Simulation summary

formula & system & functional & remark & result \\
\hline
clean Ru(0001) & N atom (in C2H5N; bonded to 2 C, and to 2 Ru of the surface) of the adsorbed product of the step NMe2* → MeN=CH2* + H* (earlier: NMe2 is adsorbed alone), coverage 0.99 per nm² & r²SCAN ΔSCF on r²SCAN+rVV10 geometries & not checked against measurements; the product may have lower forms & core-level N 1s binding-energy shift (relative to N bonded to H and 2 C in gaseous HNMe2, after adding the adsorbate-free surface's work function) -1.75 eV; initial-state part of the N 1s shift (relative to N bonded to H and 2 C in gaseous HNMe2, after adding the adsorbate-free surface's work function) 2.46 eV; final-state (screening) part of the N 1s shift (relative to N bonded to H and 2 C in gaseous HNMe2, after adding the adsorbate-free surface's work function) -4.21 eV \\
(0001)-oriented β-Si$_3$N$_4$ with surface concentrations of 6.0 × 10¹⁴ NH$_2$/cm² and 6.0 × 10¹⁴ NH/cm² & N atom (in C6H19HfN4; bonded to 2 C and Hf; one of 2 alike) of the adsorbed product of the step N-Hf(NEtMe)3* + N2H4 → N-Hf(NEtMe)2(NHNH2)* + HNEtMe (earlier: Hf(NEtMe)4 binds at N-H and loses NEtMe as HNEtMe), coverage 0.67 per nm² & HSE06 ΔSCF on r²SCAN+rVV10 geometries & not checked against measurements; the product may have lower forms & N 1s core-level shift relative to N bonded to 2 C and one Hf in gas-phase Hf(NEtMe)4 -1.59 eV \\
bare Mo(110) & N atom (bonded to 2 H, and to 2 Mo of the surface) of intact adsorbed NH2, coverage 0.89 per nm² & r²SCAN ΔSCF on r²SCAN+rVV10 geometries & not checked against measurements & N 1s binding energy shift relative to N bonded to 3 H in gas-phase NH$_3$, with the work function of the adsorbate-free surface added -2.89 eV; N 1s binding-energy shift excluding final-state relaxation, with the pre-adsorption surface work function added (reference: N bonded to 3 H in gas-phase NH$_3$) 1.50 eV; core-hole relaxation component of the nitrogen 1s binding energy shift relative to N bonded to 3 H in an isolated NH$_3$ molecule, vacuum-aligned by adding the work function of the adsorbate-free slab -4.39 eV \\
SiO2 on Si3N4 & N atom (bonded to 1 H at 1.01 Å and 2 Si at 1.71 to 1.75 Å; 5.1 Å from the defect's centre; 2.9 Å into the amorphous Si3N4 from the interface) at an N vacancy (charge -1; 5.8 Å into the amorphous Si3N4 from the interface) in a stack & r²SCAN ΔSCF on HSE06 geometries & atoms' shifts narrowly missed their lab check; one small model of the interface & N 1s core-level shift relative to the same atom in the defect-free structure -0.17 eV \\